Simulation summary

CdPbF6 [R-3], (11-26) facet / r²SCAN / surface formation energy: 0.52 J/m²
Zr2AsSe [P4/mmm], (110) surface / r²SCAN (remark: perhaps lowered by a distortion) / surface formation energy: 0.53 J/m²